DFT results

[r²SCAN] LaFe4Al8 in I4/mmm, neutral missing Al atom (10-fold site), supercell of 26 atoms (remark: doubtful): net spin moment of the cell = 16.96 μB
[HSE] (100) Nb2Pd surface in Fmmm, 9.0 Å thick layer: work function = 3.82 eV